First-principles data

## CuTe2Br in P2_1/c, electrons
HSE06 + SOC results
Seebeck coefficient (1e+18 cm⁻³ doping, 600 K): -626 μV K⁻¹
Seebeck coefficient (1e+19 cm⁻³ doping, 600 K): -430 μV K⁻¹
Seebeck coefficient (1e+20 cm⁻³ doping, 600 K): -246 μV K⁻¹
Seebeck coefficient (1e+21 cm⁻³ doping, 600 K): -87 μV K⁻¹

## CaTe2 in I4/mcm, electrons
r2SCAN + SOC results
remark: The undoped crystal's own electrons and holes change the coefficient by 10 μV/K or more up to 10¹⁸ per cm³ at 300 K, up to 10¹⁹ at 600 K and up to 10²⁰ at 900 K, and the second set's often at heavier doping and lower temperature too. Those values hang on the gap, and on giving electrons and holes the same relaxation time. r2SCAN usually makes a gap too narrow. HSE06 gives these bands a gap of 0.58 eV
Seebeck coefficient (1e+18 cm⁻³ doping, 600 K): -86 μV K⁻¹
Seebeck coefficient (1e+19 cm⁻³ doping, 600 K): -302 μV K⁻¹
Seebeck coefficient (1e+20 cm⁻³ doping, 600 K): -348 μV K⁻¹
Seebeck coefficient (1e+21 cm⁻³ doping, 600 K): -170 μV K⁻¹

## LaInWO6 in P-31c, holes
r2SCAN + SOC results
remark: The holes are so heavy that they may hop rather than move in bands, which the calculation assumes
Seebeck coefficient (1e+18 cm⁻³ doping, 600 K): 840 μV K⁻¹
Seebeck coefficient (1e+19 cm⁻³ doping, 600 K): 642 μV K⁻¹
Seebeck coefficient (1e+20 cm⁻³ doping, 600 K): 444 μV K⁻¹
Seebeck coefficient (1e+21 cm⁻³ doping, 600 K): 249 μV K⁻¹

## Sr3Be2O5 in P2_1/c, holes
r2SCAN + SOC results
Seebeck coefficient (1e+18 cm⁻³ doping, 600 K): 780 μV K⁻¹
Seebeck coefficient (1e+19 cm⁻³ doping, 600 K): 582 μV K⁻¹
Seebeck coefficient (1e+20 cm⁻³ doping, 600 K): 384 μV K⁻¹
Seebeck coefficient (1e+21 cm⁻³ doping, 600 K): 195 μV K⁻¹

## Cu2O in Cmcm, holes
r2SCAN + SOC results
remark: The undoped crystal's own electrons and holes change the coefficient by 10 μV/K or more up to 10¹⁸ per cm³ at 600 K and up to 10¹⁹ at 900 K, and the second set's often at heavier doping and lower temperature too. Those values, of which some even have their sign reversed, hang on the gap, and on giving electrons and holes the same relaxation time. r2SCAN usually makes a gap too narrow. HSE06 gives these bands a gap of 1.89 eV
Seebeck coefficient (1e+18 cm⁻³ doping, 600 K): 609 μV K⁻¹
Seebeck coefficient (1e+19 cm⁻³ doping, 600 K): 574 μV K⁻¹
Seebeck coefficient (1e+20 cm⁻³ doping, 600 K): 379 μV K⁻¹
Seebeck coefficient (1e+21 cm⁻³ doping, 600 K): 193 μV K⁻¹

## half-Heusler LiInSn in F-43m, electrons
r2SCAN + SOC results
remark: The undoped crystal's own electrons and holes change the coefficient by 10 μV/K or more up to 10²⁰ per cm³ at 300 K, up to 10²⁰ at 600 K and up to 10²⁰ at 900 K, and the second set's often at heavier doping and lower temperature too. Those values hang on the overlap, and on giving electrons and holes the same relaxation time. r2SCAN can close a real gap. HSE06 gives these bands no gap
Seebeck coefficient (1e+18 cm⁻³ doping, 600 K): -31 μV K⁻¹
Seebeck coefficient (1e+19 cm⁻³ doping, 600 K): -33 μV K⁻¹
Seebeck coefficient (1e+20 cm⁻³ doping, 600 K): -50 μV K⁻¹
Seebeck coefficient (1e+21 cm⁻³ doping, 600 K): -63 μV K⁻¹

## CoSb2-type RhP2, holes
r2SCAN + SOC results
remark: The undoped crystal's own electrons and holes change the coefficient by 10 μV/K or more up to 10¹⁹ per cm³ at 600 K and up to 10¹⁹ at 900 K, and the second set's often at heavier doping and lower temperature too. Those values hang on the gap, and on giving electrons and holes the same relaxation time. r2SCAN usually makes a gap too narrow. HSE06 gives these bands a gap of 0.81 eV
Seebeck coefficient (1e+18 cm⁻³ doping, 600 K): 404 μV K⁻¹
Seebeck coefficient (1e+19 cm⁻³ doping, 600 K): 428 μV K⁻¹
Seebeck coefficient (1e+20 cm⁻³ doping, 600 K): 248 μV K⁻¹
Seebeck coefficient (1e+21 cm⁻³ doping, 600 K): 86 μV K⁻¹

## CsPrS2 in R-3m, electrons
r2SCAN + SOC results
Seebeck coefficient (1e+18 cm⁻³ doping, 600 K): -613 μV K⁻¹
Seebeck coefficient (1e+19 cm⁻³ doping, 600 K): -416 μV K⁻¹
Seebeck coefficient (1e+20 cm⁻³ doping, 600 K): -224 μV K⁻¹
Seebeck coefficient (1e+21 cm⁻³ doping, 600 K): -76 μV K⁻¹

## B2 ScIr in Pm-3m, holes
r2SCAN + SOC results
remark: The undoped crystal's own electrons and holes change the coefficient by 10 μV/K or more up to 10²⁰ per cm³ at 300 K, up to 10²¹ at 600 K and up to 10²¹ at 900 K, and the second set's often at heavier doping and lower temperature too. Those values, of which some even have their sign reversed, hang on the overlap, and on giving electrons and holes the same relaxation time. HSE06 gives these bands no gap
Seebeck coefficient (1e+18 cm⁻³ doping, 600 K): 0 μV K⁻¹
Seebeck coefficient (1e+19 cm⁻³ doping, 600 K): 1 μV K⁻¹
Seebeck coefficient (1e+20 cm⁻³ doping, 600 K): 4 μV K⁻¹
Seebeck coefficient (1e+21 cm⁻³ doping, 600 K): 22 μV K⁻¹

## Sr3GeO in Pnma, electrons
HSE06 + SOC results
Seebeck coefficient (1e+18 cm⁻³ doping, 600 K): -479 μV K⁻¹
Seebeck coefficient (1e+19 cm⁻³ doping, 600 K): -290 μV K⁻¹
Seebeck coefficient (1e+20 cm⁻³ doping, 600 K): -133 μV K⁻¹

## Bi3AsS3 in P2_1/m, holes
r2SCAN + SOC results
remark: The undoped crystal's own electrons and holes change the coefficient by 10 μV/K or more up to 10¹⁹ per cm³ at 300 K, up to 10²⁰ at 600 K and up to 10²⁰ at 900 K, and the second set's often at heavier doping and lower temperature too. Those values hang on the gap, and on giving electrons and holes the same relaxation time. r2SCAN usually makes a gap too narrow. HSE06 gives these bands a gap of 0.05 eV
Seebeck coefficient (1e+18 cm⁻³ doping, 600 K): 42 μV K⁻¹
Seebeck coefficient (1e+19 cm⁻³ doping, 600 K): 97 μV K⁻¹
Seebeck coefficient (1e+20 cm⁻³ doping, 600 K): 159 μV K⁻¹
Seebeck coefficient (1e+21 cm⁻³ doping, 600 K): 69 μV K⁻¹

## Ca5Ga2Sb6 in Pbam, holes
HSE06 + SOC results
Seebeck coefficient (1e+18 cm⁻³ doping, 600 K): -2 μV K⁻¹
Seebeck coefficient (1e+19 cm⁻³ doping, 600 K): 267 μV K⁻¹
Seebeck coefficient (1e+20 cm⁻³ doping, 600 K): 182 μV K⁻¹
Seebeck coefficient (1e+21 cm⁻³ doping, 600 K): 19 μV K⁻¹

## RbSbBrF3 in P-1, electrons
HSE06 + SOC results
Seebeck coefficient (1e+18 cm⁻³ doping, 600 K): -599 μV K⁻¹
Seebeck coefficient (1e+19 cm⁻³ doping, 600 K): -402 μV K⁻¹
Seebeck coefficient (1e+20 cm⁻³ doping, 600 K): -215 μV K⁻¹
Seebeck coefficient (1e+21 cm⁻³ doping, 600 K): -77 μV K⁻¹

## Sr2ZnHfS5 in Cmc2_1, electrons
HSE06 + SOC results
Seebeck coefficient (1e+18 cm⁻³ doping, 600 K): -562 μV K⁻¹
Seebeck coefficient (1e+19 cm⁻³ doping, 600 K): -364 μV K⁻¹
Seebeck coefficient (1e+20 cm⁻³ doping, 600 K): -175 μV K⁻¹
Seebeck coefficient (1e+21 cm⁻³ doping, 600 K): -35 μV K⁻¹

## TlPO3 in P21/c, electrons
r2SCAN + SOC results
Seebeck coefficient (1e+18 cm⁻³ doping, 600 K): -579 μV K⁻¹
Seebeck coefficient (1e+19 cm⁻³ doping, 600 K): -382 μV K⁻¹
Seebeck coefficient (1e+20 cm⁻³ doping, 600 K): -189 μV K⁻¹
Seebeck coefficient (1e+21 cm⁻³ doping, 600 K): -45 μV K⁻¹

## Sr2CdWO6 in P2_1/c, holes
r2SCAN + SOC results
Seebeck coefficient (1e+18 cm⁻³ doping, 600 K): 813 μV K⁻¹
Seebeck coefficient (1e+19 cm⁻³ doping, 600 K): 615 μV K⁻¹
Seebeck coefficient (1e+20 cm⁻³ doping, 600 K): 418 μV K⁻¹
Seebeck coefficient (1e+21 cm⁻³ doping, 600 K): 225 μV K⁻¹

## Ag2TiO3 in C2/c, holes
HSE06 + SOC results
Seebeck coefficient (1e+18 cm⁻³ doping, 600 K): 757 μV K⁻¹
Seebeck coefficient (1e+19 cm⁻³ doping, 600 K): 559 μV K⁻¹
Seebeck coefficient (1e+20 cm⁻³ doping, 600 K): 361 μV K⁻¹
Seebeck coefficient (1e+21 cm⁻³ doping, 600 K): 173 μV K⁻¹

## CaMg2SbAs in P3m1, holes
HSE06 + SOC results
Seebeck coefficient (1e+18 cm⁻³ doping, 600 K): 524 μV K⁻¹
Seebeck coefficient (1e+19 cm⁻³ doping, 600 K): 330 μV K⁻¹
Seebeck coefficient (1e+20 cm⁻³ doping, 600 K): 160 μV K⁻¹
Seebeck coefficient (1e+21 cm⁻³ doping, 600 K): 51 μV K⁻¹

## Na2BaMg(PO4)2 in P-3, holes
HSE06 + SOC results
Seebeck coefficient (1e+18 cm⁻³ doping, 600 K): 836 μV K⁻¹
Seebeck coefficient (1e+19 cm⁻³ doping, 600 K): 638 μV K⁻¹
Seebeck coefficient (1e+20 cm⁻³ doping, 600 K): 439 μV K⁻¹
Seebeck coefficient (1e+21 cm⁻³ doping, 600 K): 241 μV K⁻¹

## Hg2GeO4 in Fddd, electrons
r2SCAN + SOC results
Seebeck coefficient (1e+18 cm⁻³ doping, 600 K): -488 μV K⁻¹
Seebeck coefficient (1e+19 cm⁻³ doping, 600 K): -292 μV K⁻¹
Seebeck coefficient (1e+20 cm⁻³ doping, 600 K): -119 μV K⁻¹

## Na4TiO4 in P-1, electrons
r2SCAN + SOC results
Seebeck coefficient (1e+18 cm⁻³ doping, 600 K): -523 μV K⁻¹
Seebeck coefficient (1e+19 cm⁻³ doping, 600 K): -327 μV K⁻¹
Seebeck coefficient (1e+20 cm⁻³ doping, 600 K): -146 μV K⁻¹

## Mg6Bi2PN in Fm-3m, electrons
HSE06 + SOC results
Seebeck coefficient (1e+18 cm⁻³ doping, 600 K): -493 μV K⁻¹
Seebeck coefficient (1e+19 cm⁻³ doping, 600 K): -306 μV K⁻¹
Seebeck coefficient (1e+20 cm⁻³ doping, 600 K): -143 μV K⁻¹

## Ca2HfSnO6 in P2_1/c, holes
HSE06 + SOC results
Seebeck coefficient (1e+18 cm⁻³ doping, 600 K): 860 μV K⁻¹
Seebeck coefficient (1e+19 cm⁻³ doping, 600 K): 662 μV K⁻¹
Seebeck coefficient (1e+20 cm⁻³ doping, 600 K): 464 μV K⁻¹
Seebeck coefficient (1e+21 cm⁻³ doping, 600 K): 267 μV K⁻¹

## Cu2BeSiSe4 in I-42m, holes
HSE06 + SOC results
Seebeck coefficient (1e+18 cm⁻³ doping, 600 K): 593 μV K⁻¹
Seebeck coefficient (1e+19 cm⁻³ doping, 600 K): 398 μV K⁻¹
Seebeck coefficient (1e+20 cm⁻³ doping, 600 K): 222 μV K⁻¹
Seebeck coefficient (1e+21 cm⁻³ doping, 600 K): 99 μV K⁻¹

## Pb3SnTe4 in Pm-3m, electrons
r2SCAN + SOC results
remark: The undoped crystal's own electrons and holes change the coefficient by 10 μV/K or more up to 10¹⁹ per cm³ at 300 K, up to 10¹⁹ at 600 K and up to 10²⁰ at 900 K, and the second set's often at heavier doping and lower temperature too. Those values hang on the overlap, and on giving electrons and holes the same relaxation time. r2SCAN can close a real gap. HSE06 gives these bands no gap
Seebeck coefficient (1e+18 cm⁻³ doping, 600 K): -35 μV K⁻¹
Seebeck coefficient (1e+19 cm⁻³ doping, 600 K): -69 μV K⁻¹
Seebeck coefficient (1e+20 cm⁻³ doping, 600 K): -98 μV K⁻¹

## NbO2 in C2/m, electrons
HSE06 + SOC results
Seebeck coefficient (1e+18 cm⁻³ doping, 600 K): -142 μV K⁻¹
Seebeck coefficient (1e+19 cm⁻³ doping, 600 K): -222 μV K⁻¹
Seebeck coefficient (1e+20 cm⁻³ doping, 600 K): -254 μV K⁻¹
Seebeck coefficient (1e+21 cm⁻³ doping, 600 K): -90 μV K⁻¹

## TlPrTe2 in R-3m, electrons
r2SCAN + SOC results
remark: The undoped crystal's own electrons and holes change the coefficient by 10 μV/K or more up to 10¹⁸ per cm³ at 600 K and up to 10¹⁹ at 900 K, and the second set's often at heavier doping and lower temperature too. Those values hang on the gap, and on giving electrons and holes the same relaxation time. r2SCAN usually makes a gap too narrow. In the DFT code and without spin-orbit coupling, HSE06 gives these bands a gap of 0.95 eV
Seebeck coefficient (1e+18 cm⁻³ doping, 600 K): -657 μV K⁻¹
Seebeck coefficient (1e+19 cm⁻³ doping, 600 K): -477 μV K⁻¹
Seebeck coefficient (1e+20 cm⁻³ doping, 600 K): -282 μV K⁻¹
Seebeck coefficient (1e+21 cm⁻³ doping, 600 K): -105 μV K⁻¹

## orthorhombic ZnSiN2, electrons
HSE06 + SOC results
Seebeck coefficient (1e+18 cm⁻³ doping, 600 K): -448 μV K⁻¹
Seebeck coefficient (1e+19 cm⁻³ doping, 600 K): -255 μV K⁻¹
Seebeck coefficient (1e+20 cm⁻³ doping, 600 K): -94 μV K⁻¹

## BiWSbO6 in C2, electrons
HSE06 + SOC results
Seebeck coefficient (1e+18 cm⁻³ doping, 600 K): -600 μV K⁻¹
Seebeck coefficient (1e+19 cm⁻³ doping, 600 K): -402 μV K⁻¹
Seebeck coefficient (1e+20 cm⁻³ doping, 600 K): -206 μV K⁻¹
Seebeck coefficient (1e+21 cm⁻³ doping, 600 K): -63 μV K⁻¹

## orthorhombic Sc2W3O12, holes
r2SCAN + SOC results
remark: The holes are so heavy that they may hop rather than move in bands, which the calculation assumes
Seebeck coefficient (1e+18 cm⁻³ doping, 600 K): 794 μV K⁻¹
Seebeck coefficient (1e+19 cm⁻³ doping, 600 K): 595 μV K⁻¹
Seebeck coefficient (1e+20 cm⁻³ doping, 600 K): 397 μV K⁻¹
Seebeck coefficient (1e+21 cm⁻³ doping, 600 K): 203 μV K⁻¹

## Zn2GeSiN4 in I-4, electrons
r2SCAN + SOC results
Seebeck coefficient (1e+18 cm⁻³ doping, 600 K): -414 μV K⁻¹
Seebeck coefficient (1e+19 cm⁻³ doping, 600 K): -223 μV K⁻¹
Seebeck coefficient (1e+20 cm⁻³ doping, 600 K): -76 μV K⁻¹

## MgCd7Te8 in F-43m, electrons
HSE06 + SOC results
Seebeck coefficient (1e+18 cm⁻³ doping, 600 K): -307 μV K⁻¹
Seebeck coefficient (1e+19 cm⁻³ doping, 600 K): -133 μV K⁻¹